DFT results

Task: estimate the HSE06 hybrid DFT result for FrLiCu2Cl4 (space group I222).
Answer: calculated band gap 3.94 eV

Task: estimate the r²SCAN+rVV10 result for Ca₂Ni (space group C2/m).
Answer: calculated band gap 0.00 eV

Task: estimate the r²SCAN+rVV10 result for AuGeTe₃ (space group C2/m).
Answer: calculated band gap 0.00 eV

Task: estimate the HSE06 hybrid DFT result for La₂NpPuN₆ (space group P2₁/c).
Answer: calculated band gap 2.01 eV